MoCu₃Cl₉ in No. 9 by r2SCAN+rVV10 => Cu 3d partial density of states at the Fermi level per eV per Cu atom 0.46, Mo 4d partial density of states at the Fermi level per eV per Mo atom 0.98, Cl 3p partial density of states at the Fermi level per eV per Cl atom 0.16
GaPdCa in No. 189 by r²SCAN => Ca 3d partial density of states at the Fermi level per eV per Ca atom 0.40, Pd 4d partial density of states at the Fermi level per eV per Pd atom 0.24, Ga 4s partial density of states at the Fermi level per eV per Ga atom 0.077, Ga 4p partial density of states at the Fermi level per eV per Ga atom 0.90